DFT results

[SevenNet-l3i5 (machine-learned potential)] B1 lutetium monosulfide, (001) surface plane, thickness t = 10.6 Å: surface energy per unit area = 0.53 J m-2
[revPBE+D3(BJ)] zinc-blende gallium bismide (F-43m, No. 216), (110) surface plane, thickness t = 13.4 Å (remark: doubtful: it includes the strain energy of another functional's geometry): surface energy per unit area = 0.60 J m-2
[GGA-PBE] monoclinic ordered RuGe0.5Si0.5 (P2_1, No. 4), (100) surface plane, thickness t = 9.5 Å (remark: doubtful: it includes the strain energy of another functional's geometry): surface energy per unit area = 1.71 J m-2
[GGA-PBE] In2CTe (R3m), (11-20) surface, 8.0 Å film: surface energy per unit area = 0.42 J m-2
[MACE-MPA-0 (machine-learned potential)] tetragonal NiZnAl4 (I422, No. 97), (100) surface plane, thickness t = 6.0 Å: surface energy per unit area = 0.98 J m-2
[r²SCAN] rhombohedral Hf2Zr2CN3 (R3m, No. 160), (11-20) surface plane, thickness t = 4.8 Å (remark: doubtful: it includes the strain energy of another functional's geometry): surface energy per unit area = 3.22 J m-2
[GGA-PBE] monoclinic HfO2 (hafnium(IV) oxide) (C2/m, No. 12), (100) surface plane, thickness t = 6.3 Å: surface energy per unit area = 1.58 J m-2
[GGA-PBEsol] monoclinic RhSi (rhodium monosilicide) (P2_1/c, No. 14), (001) surface plane, thickness t = 5.1 Å (remark: doubtful: it includes the strain energy of another functional's geometry): surface energy per unit area = 1.67 J m-2
[r²SCAN] orthorhombic NbMo2 (Fmmm, No. 69), (010) surface plane, thickness t = 11.3 Å (remark: doubtful: it includes the strain energy of another functional's geometry): surface energy per unit area = 2.74 J m-2
[PW91] tetragonal CoAgCu (I4mm, No. 107), (110) surface plane, thickness t = 5.5 Å (remark: doubtful: it includes the strain energy of another functional's geometry): surface energy per unit area = 1.46 J m-2
[EAM (force field)] tetragonal CoNiAl2 (P4/mmm, No. 123), (110) surface plane, thickness t = 8.0 Å: surface energy per unit area = 2.43 J m-2
[r²SCAN] cubic barium dichloride (Fm-3m, No. 225), (110) surface plane, thickness t = 12.9 Å (remark: doubtful: it includes the strain energy of another functional's geometry): surface energy per unit area = 0.31 J m-2
[PET-OMat-S (machine-learned potential)] rhombohedral HfNbW2C3 (R3m, No. 160), (11-20) surface plane, thickness t = 7.9 Å: surface energy per unit area = 2.71 J m-2
[PET-OMat-S (machine-learned potential)] monoclinic BaSeS (Cc, No. 9), (010) surface plane, thickness t = 9.9 Å: surface energy per unit area = 0.48 J m-2
[SevenNet-0+D3(BJ) (machine-learned potential)] GeSiO4 (C2), (100) surface, 4.2 Å film: surface energy per unit area = 0.58 J m-2
[GGA-PBEsol] SnGeO4 (I-4m2), (100) surface, 7.8 Å film: surface energy per unit area = 0.84 J m-2
[GGA-PBE] Pb2ZrTiO6 (Amm2), (010) surface, 12.0 Å film: surface energy per unit area = 0.62 J m-2
[GGA-PBE] MnP-type nickel monogermanide, (001) surface plane, thickness t = 8.6 Å (remark: doubtful: it includes the strain energy of another functional's geometry): surface energy per unit area = 1.37 J m-2
[r²SCAN+rVV10] orthorhombic TiSi (titanium monosilicide) (Cmmm, No. 65), (010) surface plane, thickness t = 10.3 Å (remark: doubtful: it includes the strain energy of another functional's geometry): surface energy per unit area = 1.42 J m-2
[GGA-PBEsol] GaAl3P3As (R3m), (11-20) surface, 3.9 Å film (remark: doubtful: it includes the strain energy of another functional's geometry): surface energy per unit area = 0.75 J m-2
[r²SCAN] ferroelectric lithium metatantalate, (11-20) surface plane, thickness t = 10.3 Å: surface energy per unit area = 1.41 J m-2
[GGA-PBEsol] tetragonal LaSi2NbO8 (I-4m2, No. 119), (100) surface plane, thickness t = 3.4 Å: surface energy per unit area = 0.82 J m-2
[SevenNet-l3i5+D3(BJ) (machine-learned potential)] rock-salt RbBr (Fm-3m), (110) surface, 7.4 Å film: surface energy per unit area = 0.28 J m-2
[GGA-PBE] rhombohedral trinickel disulphide, (10-11) surface plane, thickness t = 8.1 Å: surface energy per unit area = 0.66 J m-2